Computed values

Compound, Case, Method, Remark, ¹⁷O C_Q [MHz], Electric field gradient asymmetry parameter
amorphous InGaZnO4 with a low mass density of 5.24 g cm⁻³, "O atom (of a hydroxyl; neighbours Zn at 1.96 Å (which has 3 O), Zn at 2.16 Å (5 O), In at 2.22 Å (3 O); H at 0.984 Å; 0.98 Å from the defect) at interstitial H (charge -1; as a hydroxyl; nearest metals Zn at 2.3 Å, Zn at 2.6 Å, In at 2.9 Å, In at 3.0 Å and In at 3.3 Å)", HSE06 on r2SCAN geometries, "such values missed their lab check; a learned potential made the glass; metals trap two of the electrons, and in HSE06 such forms are almost never as stable as charge +1", -4.93, 0.39